Simulation summary

Formula	Symmetry	Case	Theory	Result
MgAuZnGa	R3m	-	r²SCAN	real relative permittivity (n² − k²) at 633 nm -10; ε_2 at 633 nm 16
VSbF10	P-1	-	r2SCAN+rVV10 shifted to the HSE06 gap	direct optical absorption onset E_onset at 1 μm⁻¹ 4.77 eV; calculated blueshift of the absorption onset from the bandgap 0.17 eV; direct optical absorption onset E_onset at 10 μm⁻¹ 5.41 eV; α_direct at λ = 589 nm 0.00 per μm; ideal PCE at 0.5 μm absorber thickness (direct transitions only) 0.0 %
La3PrZr4O14	R-3m, #166	-	r²SCAN	effective mass of conduction electrons within the a–b plane 1.1 m0; c-axis electron effective mass 1.3 m0
Nd2Ir3Ge5	Ibam, #72	-	r²SCAN	elastic stiffness constant C44 78.9 GPa; elastic stiffness constant C55 52.1 GPa; elastic stiffness constant C66 78.0 GPa
Mg2AgZnGa	P21/m	-	r²SCAN	elastic stiffness constant C44 40.7 GPa; elastic stiffness constant C55 19.2 GPa; elastic stiffness constant C66 22.2 GPa; elastic stiffness constant C15 -6.9 GPa; elastic stiffness constant C25 -2.7 GPa; elastic stiffness constant C35 13.2 GPa
Au2SnSb	Pmmm, #47	-	r²SCAN	ε″ (interband, 3 eV) 6.1; ε″ (interband, 5 eV) 2.9
Ba4AlNbO8	P21/c, #14	-	r²SCAN	calculated VBM–CBM gap 3.49 eV
TbBiCl6	C2, #5	-	r2SCAN+rVV10	electron effective mass 6.90 m0
C6H8N6	C2/c	-	r2SCAN+rVV10 shifted to the HSE06 gap	direct optical absorption onset E_onset at 1 μm⁻¹ 4.72 eV; calculated blueshift of the absorption onset from the bandgap 0.12 eV; direct optical absorption onset E_onset at 10 μm⁻¹ 4.72 eV; α_direct at λ = 589 nm 0.00 per μm; ideal PCE at 0.5 μm absorber thickness (direct transitions only) 0.0 %
Ti2MnPt9	P4/mmm	-	r²SCAN	N(E_F) with SOC 0.61 per eV per atom; binding energy per atom relative to free atoms (SOC included) 5.69 eV atom⁻¹
W2Mo6Cr	P-3m1, #164	-	r²SCAN	elastic stiffness constant C11 422 GPa; elastic stiffness constant C12 160 GPa; elastic stiffness constant C13 185 GPa; elastic stiffness constant C33 393 GPa; elastic stiffness constant C44 146 GPa; elastic stiffness constant C14 26.0 GPa
CrFeSb	F-43m, #216	121Sb Mössbauer spectroscopy	r²SCAN	Sb isomer shift δ (vs. InSb) 2.07 mm/s; nuclear quadrupole coupling constant of antimony 0.00 mm/s
Mg2NiIrGe2	Ibam, #72	-	r²SCAN	V/N 16.4 Å³ per atom
KAgMnCl4	P21/m, #11	-	r2SCAN+U+rVV10	effective hole mass parallel to b 1.4 m0; hole effective mass along [100] 19 m0
Na2HfSnS4	P2/m, #10	-	r2SCAN shifted to the HSE06 gap	long-wavelength limit of the optical refractive index n_∞ 2.81; ion-clamped dielectric constant 7.90; index of refraction n for 589 nm light 3.52; long-wavelength birefringence 0.729; birefringence at a wavelength of 589 nm 1.859; direct optical absorption onset E_onset at 1 μm⁻¹ 1.79 eV
Sr2CoO4	Cmce	-	r2SCAN+U	Curie–Weiss temperature 287 K
NaMg4Bi3	R-3m, #166	-	r2SCAN+rVV10	ΔE_f -0.39 eV atom⁻¹
MnTiO4	P2/c	-	r2SCAN+U	d_NN(Mn–O) 1.90 Å; d_NN(Ti–O) 1.93 Å
corundum-type Mg4Ta2O9	-	-	r²SCAN	effective mass of conduction electrons within the a–b plane 1.8 m0; c-axis electron effective mass 1.1 m0
Y2PdGa	P4/mmm	-	r²SCAN	Fermi-level DOS projected onto Y 4d orbitals (per eV per Y atom) 0.61; Fermi-level DOS projected onto Pd 4d orbitals (per eV per Pd atom) 0.21; Fermi-level DOS projected onto Ga 4s orbitals (per eV per Ga atom) 0.031; Fermi-level DOS projected onto Ga 4p orbitals (per eV per Ga atom) 0.50
CaAg7Al5	Imm2	-	r²SCAN	(ρλ)_max (worst transport axis) 24.9 ×10⁻¹⁶ Ω m²
LaRhCu	P-6m2, #187	-	r²SCAN	unscreened Drude plasma frequency ħω_p 3.66 eV; unscreened plasma energy (minimum over polarisation directions) 3.08 eV; lowest volume plasmon energy E_p 9.30 eV; percentage of solar radiation absorbed by an opaque slab 44 %; T_lum (film thickness 10 nm) 18 %; width of the photon-energy range with hyperbolic dispersion 0.00 eV
LaMoO4Br	Pc, #7	-	r²SCAN	calculated VBM–CBM gap 2.35 eV
Hf2ZrNi2	P4/mbm, #127	-	r²SCAN	V/N 17.3 Å³ per atom
CaMnAmTiO6	Pc, #7	-	r2SCAN+U	V/N 11.5 Å³ per atom
CuAl5Te8	P-42m	-	r2SCAN+rVV10	occupied Te 5p band centre relative to the VBM -3.04 eV
Cs2LiVO4	Cmc21, #36	-	r²SCAN	density-of-states mass of conduction electrons 9.0 m0; effective density of states for electrons at T = 300 K 6.7e+20 cm⁻³; energy offset of the second conduction band from the first 0.00 eV; effective mass (holes) 7.4 m0; m_h* (DOS) 13 m0; effective DOS N_v (T = 300 K) 1.1e+21 cm⁻³
Sr3Te4O11	P-1, #2	-	r²SCAN	r2SCAN band gap without spin-orbit coupling 3.62 eV
C13H19NO3	P-1, #2	-	r2SCAN+rVV10	electron effective mass 4.00 m0
MgMnPdPt	I-4m2	-	r²SCAN	EFG V_zz (Mg) -0.37 ×10²¹ V/m²; EFG asymmetry parameter η at the Mg site 0.00; Mg quadrupolar coupling magnitude 1.78 MHz; max. NQR freq. (Mg) 0.534 MHz; EFG V_zz (Mn) -1.53 ×10²¹ V/m²; EFG asymmetry parameter η at the Mn site 0.00
RbKMnF6	F-43m	-	r2SCAN+U	d_NN(Mn–F) 1.81 Å; d_NN(K–F) 2.95 Å; d_NN(Rb–F) 2.95 Å
Sc6Ga2CN	Fm-3m, #225	-	r²SCAN	reflectivity (450 nm) 55 %; reflectivity (550 nm) 45 %; reflectivity (633 nm) 51 %; reflectivity (650 nm) 50 %